{"compound": "SiBr₂I on Si-terminated tetragonal WSi₂(112)", "method": "rev-vdW-DF2", "remark": "this method missed its lab check", "formation energy (against HBr(g), SiH4(g), HI(g) and H2(g)) [eV]": -3.61}